{"compound": "CH₃CH₂CHC* → CH₃CHCHC* + H* on Al/Ni-terminated NiAl(110)", "method": "rev-vdW-DF2", "stretched C-H bond length in the TS geometry (bond breaking) [angstrom]": 1.51, "absolute value of the transition-state imaginary frequency, frozen slab [cm^-1]": 983, "net Bader charge on the adsorbate in the activated complex [e]": -1.27, "ΔZPE‡ (forward) [eV]": -0.15}
{"compound": "*CH₃C(CH₂)CH₃ + *O → *CH₃C(CH₂)CH₂ + *OH on W(110)", "method": "rev-vdW-DF2", "stretched C-H bond length in the TS geometry (bond breaking) [angstrom]": 1.52, "length of the forming H-O bond in the transition state [angstrom]": 1.17, "absolute value of the transition-state imaginary frequency, frozen slab [cm^-1]": 1070, "net Bader charge on the adsorbate in the activated complex [e]": -1.73, "ΔZPE‡ (forward) [eV]": -0.12}